Simulation summary

With r2SCAN+rVV10, we obtain for Cs$_{3}$Sm$_{3}$PuS$_{8}$ (space group R-3m) a formation enthalpy of -2.08 eV atom⁻¹.
With r²SCAN, we obtain for Mg$_{6}$In$_{5}$Sn (space group Cmmm) a formation enthalpy of -0.13 eV atom⁻¹.
Calculations on Li$_{4}$CuCo$_{5}$O$_{12}$ (space group C2) with r2SCAN+U yield a formation enthalpy of -1.38 eV atom⁻¹.
Calculations on ZnNiTi(PO4)3 (space group R3c) with r2SCAN+U yield a formation enthalpy of -2.31 eV atom⁻¹.